Simulation summary

According to r2SCAN+rVV10, CuNiS4 in P21/c has an E_form of -0.34 eV atom⁻¹.